Calculated properties

At the HSE06 level, Sn_{Ga} (next to 6 Ga and 6 Ti) in Ti₃TaGa₂N₂ in P3m1 (1 out of 8) shows a density of states N(E) averaged over approximately EF ± 0.4 eV of 0.343 states/eV per atom.

According to rev-vdW-DF2, V_{Ba}× (20-fold site) in Ba₃Rh₇B₂ in C2/m (supercell of 36 atoms) has a density of states N(E) averaged over approximately EF ± 0.4 eV of 1.080 states/eV per atom.

According to HSE06, Mo_{Ge} in GeCu₂O₄ in Fddd (1 out of 4) has a calculated maximum bandgap in the neighbourhood of the Fermi energy of 2.023 eV, a calculated HOMO-LUMO energy gap ΔEHL of 0.142 eV, a M_tot per cell of 0.000 μB and a maximum local spin moment of 0.717 μB.

According to r²SCAN, Sc substituting for Y in YZnIn2 in P4/mmm (1 in 8) has a ΔE_sub of 0.36 eV.

At the PBEsol level, Cs₃VO₂S₂ (100) in Imm2 (13.0 Å thick layer) shows an electron affinity χ of 2.02 eV.

According to PBEsol+DMFT, Fe substituting for Be in zinc-blende BeSe in F-43m (1 in 27) has a largest local d moment surviving at long times in the paramagnet of 3.808 μB and a highest instantaneous on-site magnetic moment of the d electrons of 3.839 μB.

At the PBEsol level, Ge_{Sc}× (next to 6 Ga and 1 Ge) in Sc₄Ga₃Ge in Pmm2 (supercell of 32 atoms) shows a density of states N(E) averaged over approximately EF ± 0.4 eV of 0.703 states/eV per atom.

At the PET-MAD-S 1.6 (machine-learned potential) level, Zn_{Bi}× in ZnGaBi in F4̄3m (pure-element reservoirs, 24-atom supercell) shows an E_f of -0.01 eV.

According to PBEsol, a (100)-oriented film of Y₂HfGa₂ (slab thickness of about 14 Å, indexed in the ordered cell, Ga atoms nearest the surface replaced with In) has a calculated Eg of 0.00 eV.

At the r²SCAN level, LaYAuZn in P4mm shows an a-axis lattice constant of 3.661 Å and a cell parameter along the c axis of 7.347 Å.

Experimentally, bulk CdS (P63mc) has a band gap of 2.4 eV (bulk). According to PBEsol, a (112̄0) slab of cadmium sulfide (CdS) in R3m (10.3 Å thick layer) has a calculated minimum direct band gap of 1.635 eV.

According to r²SCAN+rVV10, BaMnCoP₂ (100) in I4̄m2 (7.6 Å thick layer) (remark: doubtful) has a work function Φ of 3.49 eV.

According to LDA, the (010) surface of Cu4ZnAl in C2/m (3.5 Å film) (remark: doubtful) has a density of states N(E) averaged over approximately EF ± 0.2 eV of 0.505 states/eV per atom.

At the HSE06 level, Ta substituting for Hf in HfCrSi in Pnma (1 in 8) shows a ΔE_sub of 0.43 eV.

According to r²SCAN, RbMnVCl₆ in P312 has an a-axis lattice constant of 6.391 Å, a cell parameter along the c axis of 7.367 Å, a crystal density of 2.575 g/cm^3, a ⟨dNN⟩ of 2.509 Å and a minimum interatomic distance of 2.397 Å.

According to PBEsol, a (110) slab of molybdenum diarsenide (MoAs₂) in Cmc2₁ (9.3 Å thick layer) has a work function Φ of 4.86 eV.

At the HSE12 level, BaV₂F₆ in P3̄1m (remark: not the ground state) shows a calculated maximum bandgap in the neighbourhood of the Fermi energy of 3.702 eV, a calculated HOMO-LUMO energy gap ΔEHL of 3.702 eV and a maximum local spin moment of 2.460 μB.

At the r²SCAN level, V_{Ni}× (site 4 of 4) in Fe₂Ni₉Zn in P4/mmm (pure-element reservoirs, 48-atom supercell) shows an E_f of 1.74 eV.

At the r²SCAN level, Sc₂SeS in R3m shows an a-axis lattice constant of 3.685 Å and a cell parameter along the c axis of 19.40 Å.

According to r²SCAN+D3(BJ)+SOC, a sheet of Bi5SbS3Te6 in Cm (1 layer) (remark: doubtful) has an E_vac − E_VBM of 5.22 eV.

At the optPBE-vdW level, Ti₃FeN in Cmcm shows a calculated Eg of 0.00 eV.

According to OFR2, IrRh2Al3 in P4/mmm (remark: doubtful: it includes the strain energy of another functional's geometry) has a formation energy from the elements of -1.04 eV atom⁻¹.

At the PBEsol level, V3S4 in P63/m shows a formation energy from the elements of -1.14 eV atom⁻¹.

According to r²SCAN, Zr₃Pd₄SbPAs₂ in Fmm2 has a reciprocal of the direction-averaged inverse hole effective mass of 0.357 m0 and an enthalpy of mixing ΔH_mix from the I4̄2m end members Zr₃Pd₄Sb₂As₂ and Zr₃Pd₄P₂As₂ of 9.407 meV/atom.